Calculated properties

## reaction Ru(dmbd)(CO)3* + O* → Ru(CH3C(CH)C(CH2)CH3)(CO)3* + OH* on Ru(0001) precovered with 7.5 O per nm², 1.59 nm² cell, dmbd: 2,3-dimethylbutadiene
optB88-vdW//rev-vdW-DF2 results
remark: the same calculation in rev-vdW-DF2 missed its lab check on clean surfaces' barriers; an adsorbed state may be short-lived
ETS − EIS, with the reactants adsorbed separately as the initial state: 1.41 eV

## reaction Mo((CH3)3CN)2Cl2* + Zn* → Mo((CH3)3CN)2Cl* + ZnCl* on Mo(110)
optB88-vdW//rev-vdW-DF2 results
remark: the same calculation in rev-vdW-DF2 missed its lab check
ETS − EIS, with the reactants adsorbed separately as the initial state: 0.50 eV